Simulation summary

Crystal, Symmetry, Method, net spin moment [μ_B/atom]
NaLiMnO3, C2/m, r2SCAN+U, 0.00
CrO6SnTa, "P-31c, no. 163", r2SCAN+U, 0.00
K3Np3SnSe8, R-3m, r2SCAN+rVV10, 0.00
K2YPuO4, P2/m, DFT-r2SCAN, 0.00
NaYbF4, P1, DFT-r2SCAN, 0.17
Cl7IrNa3, "Cm, no. 8", r2SCAN+rVV10, 0.09
chromium nitride, "I41md, no. 109", DFT-r2SCAN, 0.00
BrF3Ru, "Cmmm, no. 65", r2SCAN+rVV10, 0.00